Calculated properties

Cl_O defect in a-Ga-Zn-O (Ga/Zn = 2/1), O site originally coordinated by two Ga at 1.82 and 1.84 Å and one Zn at 1.95 Å by r2SCAN meta-GGA (remark: a learned potential made the glass; not checked against measurements; one site in one model; one of its charges may have a lower form; includes a lasting rearrangement of the glass) => transition level below conduction band (+1/-1) -0.72 eV
alpha-Al2O3 (R-3c), Cl on O's site next to Y on Al's site, charge 0, spin 1/2, about C1 symmetry, nucleus: O with 3 Al at 1.79 to 1.90 Å and 1 Y at 2.09 Å, 2.09 Å from the atom with the most spin by r2SCAN on HSE06 geometries (remark: this charge is never the stable one; in a test radical the isotropic part was over 25% off the all-electron value) => isotropic ¹⁷O hyperfine coupling a -6.12 MHz, axial ¹⁷O hyperfine coupling b (A∥ = a + 2b) -3.67 MHz